First-principles data

Q: What does r2SCAN give for Nb3RhCo4Ir4 [P2/m] (remark: doubtful: the cells may be in different spin or electronic states, so their differences needn't come from the stated change)?
A: The formation energy is -0.36 eV per atom.

Task: estimate the PET-MAD-S 1.6 (machine-learned potential) result for Ag1 F6 Li1 Na1 [#163].
Answer: formation energy -1.94 eV per atom

Task: estimate the HSE06 result for As1 Ba2 Bi1 Li2 [#40].
Answer: formation energy -1.05 eV per atom

Task: estimate the rSCAN result for B2 NiGa [Pm-3m].
Answer: formation energy -0.38 eV per atom
Experimentally, NiGa (Pm-3m) has a formation enthalpy of -91 kJ/mol, or -0.47 eV/atom (B2).

Task: estimate the PBEsol result for Ba3 O1 P2 Zn1 [#123].
Answer: formation energy -1.25 eV per atom

Q: What does LDA give for ordered Cd0.2Hg0.4Zn0.4Se [#160] (remark: doubtful: it includes the strain energy of another functional's geometry)?
A: The formation energy is -0.35 eV per atom.

Task: estimate the RPA@r²SCAN result for HgPbSe [P3m1] (remark: doubtful: it includes the strain energy of another functional's geometry).
Answer: formation energy -0.27 eV per atom

Task: estimate the HSE06 result for Mg5HgSTe5 [Pmm2].
Answer: formation energy -0.96 eV per atom

Q: What does vdW-DF-cx give for Se2 Sn1 Zn1 [#156] (remark: doubtful: it includes the strain energy of another functional's geometry)?
A: The formation energy is -0.37 eV per atom.

Q: What does r2SCAN give for Ni4 Zn5 [#139]?
A: The formation energy is -0.16 eV per atom.

Task: estimate the PET-OMat-S (machine-learned potential) result for Ge1 S2 Se2 W1 [#164] (remark: doubtful: it includes the strain energy of another functional's geometry).
Answer: formation energy -0.24 eV per atom

Task: estimate the PBEsol result for Mg4 S7 Sn3 [#44].
Answer: formation energy -0.99 eV per atom

Task: estimate the r2SCAN result for Ag1 F4 Sc1 [#123].
Answer: formation energy -3.18 eV per atom

Task: estimate the SevenNet-l3i5 (machine-learned potential) result for Au1 Cu1 F6 [#148].
Answer: formation energy -1.24 eV per atom

Task: estimate the r²SCAN+D3(BJ) result for S3 Se3 Ta1 V2 [#8] (remark: doubtful: it includes the strain energy of another functional's geometry).
Answer: formation energy -1.02 eV per atom

Q: What does MS2 give for Cd2 Hg1 S3 [#44] (remark: doubtful: it includes the strain energy of another functional's geometry)?
A: The formation energy is -0.49 eV per atom.